GW (G₀W₀@HSE06) predicts that Ag2InBS4 (I-4) ((001) in-plane biaxial strain of +3%) has a computed band gap of 2.50 eV.